Simulation summary

DFT-PBEsol gives the band of the symmetric C-H stretch of CH3 bonded to C (one mode per cell) at the reacting site after the step O-MoCl4* + AlEt3 → O-MoEtCl3* + AlEt2Cl (earlier: MoCl5 binds at O-H and loses Cl as HCl) on alpha-cristobalite SiO2 (101) surface carrying 4.9 × 10¹⁴ single silanols/cm² (1.6 nm² surface cell) (remark: another conformer than in r2SCAN+rVV10; the product may have lower forms) a mean length of the stretching bonds of 1.104 Å.